{"formula": "BiSbSeTe2", "sg": "R3m", "case": "nanosheet, 2-layer-thick film", "xc": "PBE+D3(BJ)", "cleavage energy E_cl [J/m2]": 0.47}
{"formula": "Ru11Pt", "sg": "Pmm2", "case": "iron substitutional on ruthenium (Fe_Ru) (site 1 of 7), 9.09% Fe-doped", "xc": "DFT-PBE", "lattice parameter a [Å]": 2.717, "unit cell dimension b [Å]": 12.89, "length of lattice vector c [Å]": 4.709, "average distance from the impurity site to the 12 nearest atoms [Å]": 2.676, "change in average atomic volume [%]": -1.169}